Simulation summary

Q: What does PET-OMAD-S (machine-learned potential) give for WPt$_{2}$Ge$_{3}$ (space group Pmc2$_{1}$, No. 26)?
A: The lowest optical phonon at the zone centre (negative if imaginary) is 63.32 cm⁻¹.

Q: What does r²SCAN give for Ir2Ni5Ga (space group Fmmm)?
A: The lowest optical phonon at the zone centre (negative if imaginary) is 110.2 cm⁻¹.

Task: estimate the PET-MAD-S 1.6 (machine-learned potential) result for Nb$_{8}$Rh (space group I4/mmm, No. 139).
Answer: lowest optical phonon at the zone centre (negative if imaginary) 108.0 cm⁻¹

Q: What does SevenNet-0 (machine-learned potential) give for Zn$_{3}$S$_{2}$Te (space group Imm2, No. 44)?
A: The lowest optical phonon at the zone centre (negative if imaginary) is 61.36 cm⁻¹.

Task: estimate the GGA-PBEsol result for SrCrNiP$_{2}$ (space group I$\bar{4}$m2, No. 119).
Answer: lowest optical phonon at the zone centre (negative if imaginary) 113.7 cm⁻¹

Q: What does GGA-PBEsol give for TiVW (space group P4/nmm, No. 129)?
A: The lowest optical phonon at the zone centre (negative if imaginary) is 56.19 cm⁻¹.

Q: What does GGA-PBEsol give for Ti$_{4}$VGa$_{3}$ (space group I4/mcm, No. 140)?
A: The lowest optical phonon at the zone centre (negative if imaginary) is 88.91 cm⁻¹.

Q: What does GGA-PBEsol give for Ca$_{2}$BiAs (space group P4/mmm, No. 123)?
A: The lowest optical phonon at the zone centre (negative if imaginary) is 49.96 cm⁻¹.

Task: estimate the MACE-MPA-0 (machine-learned potential) result for La3Cu2Sn2 (space group Immm).
Answer: lowest optical phonon at the zone centre (negative if imaginary) 28.41 cm⁻¹

Task: estimate the PET-OMAD-S (machine-learned potential) result for K2SiH6 (space group P-3m1).
Answer: lowest optical phonon at the zone centre (negative if imaginary) 108.7 cm⁻¹

Q: What does MACE-MPA-0 (machine-learned potential) give for Al$_{2}$BiSbO$_{8}$ (space group Cmmm, No. 65)?
A: The lowest optical phonon at the zone centre (negative if imaginary) is 101.6 cm⁻¹.

Q: What does MACE-MPA-0 (machine-learned potential) give for CaGeSeO$_{6}$ (space group P312, No. 149)?
A: The lowest optical phonon at the zone centre (negative if imaginary) is 171.8 cm⁻¹.

Q: What does PET-OMat-S (machine-learned potential) give for Au$_{2}$CuZn$_{4}$ (space group R$\bar{3}$m, No. 166)?
A: The lowest optical phonon at the zone centre (negative if imaginary) is 24.21 cm⁻¹.

Task: estimate the GGA-PBEsol result for AgIn2Sn2 (space group I4mm).
Answer: lowest optical phonon at the zone centre (negative if imaginary) 20.93 cm⁻¹

Task: estimate the PET-OMAD-S (machine-learned potential) result for SrZn$_{2}$Al$_{2}$ (space group I4/mmm, No. 139).
Answer: lowest optical phonon at the zone centre (negative if imaginary) 117.5 cm⁻¹

Q: What does GGA-PBEsol give for Nb2PtAl3 (space group P63/mmc)?
A: The lowest optical phonon at the zone centre (negative if imaginary) is 82.74 cm⁻¹.